DFT results

crystal, space group, functional, magnitude of CQ(Bi) [MHz], Bi NQR frequency ν_NQR (highest line) [MHz], EFG tensor eigenvalue Vzz for Sb [×10²¹ V/m²], EFG asymmetry (Sb), magnitude of CQ(Sb) [MHz], Sb NQR frequency ν_NQR (highest line) [MHz]
Bi2Ni4Hf3Sb2, "I-42m, tetragonal", r2SCAN, 247, 40.8, 5.09, 0.74, 66.8, 18.4